Computed values

[r2SCAN meta-GGA] ErPt2B2C (I4/mmm): formation enthalpy = -0.68 eV atom⁻¹
[r2SCAN meta-GGA] monoclinic SbAsO4 (P21/m): electron band mass = 0.92 m_e
[r2SCAN meta-GGA] tetragonal LuAlF6 (P42/n): magnetic moment per atom = 0.00 μ_B/atom
[HSE06 hybrid DFT] orthorhombic Ca2GeS4 (Pnma): calculated electronic band gap = 3.71 eV
[optB86b-vdW] rhombohedral Tl5BiGe2I12 (R3): volume = 41.5 A^3/atom
[DFT (PBEsol)] hexagonal TiN (P63/mmc): formation enthalpy = -1.86 eV atom⁻¹ [experimental value: TiN (Fm-3m): formation enthalpy = -334 kJ/mol]
[r2SCAN meta-GGA] triclinic BaP8 (P-1): formation enthalpy = -0.27 eV atom⁻¹
[r2SCAN meta-GGA] NaMgIn2 (P4/mmm): formation enthalpy = -0.19 eV atom⁻¹
[r2SCAN meta-GGA] hexagonal ZrAgSn (P63mc): mass per unit volume = 8.49 g/cm³, energy relative to competing phases = 96 meV per atom, cohesive energy (E_coh) = 4.24 eV atom⁻¹, density of states at the Fermi energy = 0.34 per eV per atom
[DFT (PBEsol)] monoclinic Sr3CdZn5O9 (Cc): magnetic moment per atom = 0.00 μ_B/atom
[r2SCAN meta-GGA] monoclinic ordered Mg0.5Zn1.5TiO4 (C2/m): calculated electronic band gap = 1.91 eV
[r2SCAN meta-GGA] D019 Ti3In (P63/mmc): logarithmic average phonon frequency ω_log in r2SCAN = 19.2 meV, λ_ep⟨(ħω)²⟩ with the r²SCAN functional = 150 meV²